crystal	system	method	remark	fraction of surface area covered by the molecules' vdW spheres	largest gap diameter [Å]	⟨z_top⟩ of the adsorbed molecules relative to the surface [Å]
amorphous HfO2 with 6.7 OH per nm²	inhibitor layer of CF3COOH (bound by CF3COOH + OH* → C2O2F3* + H2O), 1.19 nm² cell, 0.8 molecules per nm²	r2SCAN+rVV10	one patch of a glass that a learned potential made	0.18	10.3	3.2
amorphous SiO2 with 4.1 OH per nm²	full inhibitor layer of 1,3-diisopropylimidazol-2-ylidene (bound by IiPr + H* → C9H17N2*), 1.45 nm² cell, 0.7 molecules per nm²	r2SCAN+rVV10	one more molecule would fit; one patch of a glass that a learned potential made; the slab has a lower form	0.36	8.3	3.5
Ru(0001) (clean surface)	inhibitor layer of methanethiol (bound by MeSH → CH3S* + ½ H2), supercell area 1.57 nm², surface density 0.6 molecules per nm²	r2SCAN+rVV10	-	0.08	11.7	3.8
clean (100) surface of TiN	inhibitor layer of diethyl sulfide (bound by Et2S → C2H5S* + C2H5*), supercell area 1.78 nm², surface density 0.6 molecules per nm²	r2SCAN+rVV10	-	0.23	9.9	4.1
W(110) (clean surface)	inhibitor layer of p-toluidine (bound by toluidine → C7H8N* + ½ H2), supercell area 1.48 nm², surface density 0.7 molecules per nm²	r2SCAN+rVV10	-	0.31	7.2	2.9
amorphous Al2O3 with 7.2 OH per nm²	inhibitor layer of isopropanol (bound by iPrOH + OH* → C3H7O* + H2O), 1.11 nm² cell, 0.9 molecules per nm²	r2SCAN+rVV10	one patch of a glass that a learned potential made; the slab has a lower form	0.21	8.5	2.2
Mo(110) (clean surface)	inhibitor layer of phenylphosphonic acid (bound by PhPO3H2 → PC6H6O3* + ½ H2), supercell area 1.54 nm², surface density 0.7 molecules per nm²	r2SCAN+rVV10	-	0.30	7.5	4.6
Cu2O(100) model of the Cu native oxide, with 5.6 bridging OH sites per nm²	inhibitor layer of 3-hexyne (bound by hexyne + H* → C6H11*), supercell area 1.43 nm², surface density 0.7 molecules per nm²	r2SCAN+rVV10	this layer may not form	0.25	8.8	3.5
amorphous Si3N4 with 4.3 NH2 and 4.3 NH per 100 Å² of surface	inhibitor layer of pyrrole (bound by pyrrole → C4H4N* + H*, opening a bond of the surface), supercell area 1.16 nm², surface density 0.9 molecules per nm²	r2SCAN+rVV10	one patch of a glass that a learned potential made; sensitive to the site; the slab has a lower form; this layer may not form	0.22	8.4	3.6
hydroxylated ZrO2(-111) in the monoclinic phase, with 4.5 bridging OH/nm²	inhibitor layer of butanal (bound by butanal + H* → C4H9O*), supercell area 1.33 nm², surface density 0.8 molecules per nm²	r2SCAN+rVV10	-	0.20	8.7	5.2
disordered RuO2 adlayer on Ru(0001) with surface OH coverage of 3.8 per nm² (model of native RuOx on Ru)	inhibitor layer of acetic acid (bound by AcOH + OH* → C2H3O2* + H2O), supercell area 1.57 nm², surface density 0.6 molecules per nm²	r2SCAN+rVV10	one patch of a glass that a learned potential made; sensitive to the site	0.11	11.2	2.1
Pt(111) (clean surface)	inhibitor layer of ethanol (bound by EtOH → C2H5O* + ½ H2), supercell area 1.67 nm², surface density 0.6 molecules per nm²	r2SCAN+rVV10	-	0.13	10.5	4.1